Formula; Symmetry; Method; Mean separation ⟨d⟩ between niobium and its 5 closest neighbors [Å]
TaNbO5; #1; r2SCAN; 1.978